compound, symmetry, case, method, remark, result
Sn2ZnCa3, "P4/mmm, no. 123", -, r²SCAN+SOC, -, density of states within about 0.2 eV of the Fermi level 0.382 states/eV per atom
Al5Ni2Ru3, "P4/mmm, no. 123", -, MACE-MPA-0 (machine-learned potential), -, volume 13.0 Å³ per atom
AlGa2InP4, "Pm, no. 6", -, HSE06 hybrid DFT, -, computed band gap 2.04 eV
LaPdAuZn, R3m, -, DFT (PBEsol), -, volume 20.7 Å³ per atom
Ga4P3As, "P3m1, no. 156", -1% (11-20) biaxial strain, r2SCAN meta-GGA, doubtful, static permittivity 11.4
InCaSe2, "P4/mmm, no. 123", -, DFT (PBEsol), -, elastic constant C13 38.41 GPa; elastic constant C33 82.32 GPa; elastic constant C44 14.23 GPa; Poisson's ratio (Hill average) 0.329; longitudinal speed of sound in a polycrystal 4.009 km/s; transverse speed of sound in a polycrystal 2.025 km/s
Ag5H4F, "R-3m, no. 166", -, HSE06 hybrid DFT, -, computed smallest direct gap 0.846 eV
V2RbCsN4, "F-43m, no. 216", -, r2SCAN meta-GGA, -, highest zone-centre vibration of the computed cell 1061 cm⁻¹; energy of mixing from RbVN2 and CsVN2 in the I-42d structure -0.108 meV/atom